Calculated properties

tetragonal In₄Rb (space group #139) by r2SCAN meta-GGA → enthalpy of formation -0.2 eV atom⁻¹
monoclinic Ir₂Ni₄Lu₃B₃ (space group #5) by DFT (PBE) → density ρ 11.72 g/cc, energy above the lowest-energy combination of other phases 6 meV per atom, atomization energy per atom 6.04 eV atom⁻¹, density of states at the Fermi level 0.34 per eV per atom
tetragonal PbTl₂Ca (space group #139), wavelength: 633, thickness: 10 by PBEsol, for the best-conducting or the mean polarisation → ħω_p of the lowest plasmon (most conductive polarisation or polarisation average) 10.20 eV
tetragonal Pb₄PdRh (space group #97) by phonons alone in r²SCAN, at 300 K → electronic mean free path ℓ at T = 300 K calculated with r²SCAN 3.8 nm
trigonal Th₃C₂N (space group #164) by DFT (PBEsol) → electron-phonon resistivity at 300 K 46 uOhm cm
monoclinic TeI (space group #12) by r²SCAN+rVV10 → enthalpy of formation -0.1 eV atom⁻¹ [lab value: TeI (α, P-1): formation enthalpy -7.95 kJ/mol (298.15 K, vapour pressure)]
CaNb2O4 (space group Pbcm) by r²SCAN, averaged at 300 K → average hole effective mass 0.73 mₑ
monoclinic PbSi₂O₆ (space group #5) by HSE06 hybrid DFT → computed electronic band gap 3.5 eV
orthorhombic Sr₂NaSbO (space group #63) by G0W0@r²SCAN (with r²SCAN's spin-orbit coupling added) → computed lowest direct G₀W₀ quasiparticle gap including SOC 2.44 eV, lowest direct bandgap relative to the fundamental bandgap (one-shot GW with spin-orbit interaction) 0.24 eV
Zr2SbN (space group P63/mmc) by r2SCAN meta-GGA → average volume per atom 17 A^3/atom
quartz (SiO₂) (space group #154) by PBE0 → enthalpy of formation -2.9 eV atom⁻¹ [lab value: formation enthalpy -217 kcal/mol (α-quartz)]
Na2Ti2O4(OH)2·H2O (space group P2) by r²SCAN+rVV10 → total magnetic moment per atom 0.0 Bohr magnetons per atom
orthorhombic VBiCa₂O₆ (space group #36) by r2SCAN meta-GGA → enthalpy of formation -2.7 eV atom⁻¹
KBi2O2F3 (space group P4/nmm) by r2SCAN meta-GGA → total magnetic moment per atom 0.0 Bohr magnetons per atom
cubic AlPBr₄Cl₄ (space group #215) by r²SCAN+D4 → total magnetic moment per atom 0.0 Bohr magnetons per atom
cubic PtMgLiSi (space group #216) by PBEsol with the coupling to phonons → linear specific heat coefficient 4.08 mJ/(mol K²)